DFT results

With DD-r2SCAN, we obtain for a manganese-on-aluminum substitution (Mn_{Al}) in rhombohedral perovskite lanthanum aluminium oxide (lowest-energy structure taken separately for each charge) (remark: rough, as the host's stress is far from linear; the supercell may bias an open shell's anisotropy; not checked against measurements) a slope of the defect formation energy versus biaxial strain in the (001) plane (tensile positive) for charge state 0 of -131 meV/%, a dE_f/dε for uniaxial stress ∥ [100] (ε > 0 in tension, q = 0, min. over orientations) of -44 meV/% and a highest slope of formation energy vs. tensile strain among defect orientations, uniaxial stress along [100], charge 0 of -14 meV/%. Calculations on Ga on Zr's site next to N on O's site in monoclinic ZrO2 [P21/c] (in its lowest form at each charge) with DFT (r2SCAN) (remark: the supercell may bias an open shell's anisotropy; not checked against measurements) yield a dE_f/dε_∥ ((001) biaxial strain, tension positive, charge state +3, EF = E_VBM) of -70 meV/% and a formation energy change per unit tensile strain under [100] uniaxial stress, q = +3, EF at the valence band maximum of 4 meV/%.